Computed values

Formula  System  Functional  Remark  Result
SiO2 on Si0.75Ge0.25(110) pseudomorphic to Si  Si dangling bond (backed by three Si, a centre of the Pb family) near the interface, 0.9 Å into the Si0.75Ge0.25 from interface 1, total charge 0, reaction: Si-H + H2O → Si-OH + H2  HISS + transition-state theory with a kT/h prefactor  one path at one site in one model; not checked against measurements  lg(kf/s⁻¹), ZPE-corrected, at 125 °C -6.6; lg(kf/s⁻¹), ZPE-corrected, at 400 °C 1.6; log10(k_rev/s⁻¹) with zero-point energy correction at 125 °C -13.0; log10(k_rev/s⁻¹) with zero-point energy correction at 400 °C -2.2
Si dangling bond with three Si back-bonds in the near-interface region of Si(001) covered by HfO2  0.6 Å into the Si from interface 1, the upper (001) face of Si against HfO2, total charge 0, reaction: Si-H + H′2 → Si-H′ + HH′  HSE06 + transition-state theory with a kT/h prefactor  one path at one site in one model; an end point may not be fully relaxed; more than one step, with one saddle converged; this method missed its lab check  lg(kf/s⁻¹), ZPE-corrected, at 125 °C -14.3; lg(kf/s⁻¹), ZPE-corrected, at 400 °C -3.0; log10(k_rev/s⁻¹) with zero-point energy correction at 125 °C -13.6; log10(k_rev/s⁻¹) with zero-point energy correction at 400 °C -2.5
As3≡Ga• dangling bond near the Al2O3/In0.5Ga0.5As(110) interface  0.8 Å into the In0.5Ga0.5As from interface 2, the lower (110) face of In0.5Ga0.5As against Al2O3, total charge 0, reaction: Ga-H → bare Ga + H in a nearby bond  RPBE + transition-state theory with a kT/h prefactor  one path at one site in one model; the bonds that change differ from those named; not checked against measurements  lg(kf/s⁻¹), ZPE-corrected, at 125 °C -3.6; lg(kf/s⁻¹), ZPE-corrected, at 400 °C 3.4
SiO2 on Si(001)  Si dangling bond (backed by three Si, a centre of the Pb family) near the interface, 0.9 Å into the Si from interface 1, total charge 0, reaction: Si-Cl + H2O → Si-OH + HCl  RPBE + transition-state theory with a kT/h prefactor  one path at one site in one model; not checked against measurements  lg(kf/s⁻¹), ZPE-corrected, at 125 °C -5.9; lg(kf/s⁻¹), ZPE-corrected, at 400 °C 2.0
N vacancy near the interface of SiO2 on the polar faces of Al0.25Ga0.75N  3.9 Å into the Al0.25Ga0.75N from interface 1, the metal face, (0001), of Al0.25Ga0.75N against SiO2, total charge +2, reaction: H in the N vacancy → the vacancy + H on a nearby anion  r²SCAN + transition-state theory with a kT/h prefactor  one path at one site in one model; not checked against measurements  lg(kf/s⁻¹), ZPE-corrected, at 125 °C -13.4; lg(kf/s⁻¹), ZPE-corrected, at 400 °C -2.4
V_O near the HfSiO4/Si(001) interface  0.7 Å into the amorphous HfSiO4 from interface 2, the lower (001) face of Si against HfSiO4, total charge +1, reaction: H in the O vacancy → the vacancy + H on a nearby anion  HSE06 + transition-state theory with a kT/h prefactor  one path at one site in one model; not checked against measurements  lg(kf/s⁻¹), ZPE-corrected, at 125 °C -11.8; lg(kf/s⁻¹), ZPE-corrected, at 400 °C -1.5; log10(k_rev/s⁻¹) with zero-point energy correction at 125 °C 2.0; log10(k_rev/s⁻¹) with zero-point energy correction at 400 °C 6.7
intact Si-Si bond near the interface of SiO2 atop strain-relaxed Si0.5Ge0.5(001)  0.7 Å into the Si0.5Ge0.5 from interface 2, total charge 0, reaction: Si-Si + H2O → Si-OH + H-Si  HISS + transition-state theory with a kT/h prefactor  one path at one site in one model; not checked against measurements  lg(kf/s⁻¹), ZPE-corrected, at 125 °C -11.2; lg(kf/s⁻¹), ZPE-corrected, at 400 °C -1.1; log10(k_rev/s⁻¹) with zero-point energy correction at 125 °C -9.2; log10(k_rev/s⁻¹) with zero-point energy correction at 400 °C 0.1
In dangling bond (back-bonded to two As and one O) near the Al2O3/In-terminated InAs(001) interface  0.7 Å into the InAs from interface 2, the lower cation-terminated (001) face of InAs against Al2O3, total charge 0, reaction: In• + NH3 → In-NH2 + H  HSE06 + transition-state theory with a kT/h prefactor  one path at one site in one model; the released atom ends up bonded, not free; more than one step, with one saddle converged; a carrier stays in the bands, so the reacting atoms have another charge; not checked against measurements  lg(kf/s⁻¹), ZPE-corrected, at 125 °C -13.5; lg(kf/s⁻¹), ZPE-corrected, at 400 °C -2.5; log10(k_rev/s⁻¹) with zero-point energy correction at 125 °C 0.4; log10(k_rev/s⁻¹) with zero-point energy correction at 400 °C 5.7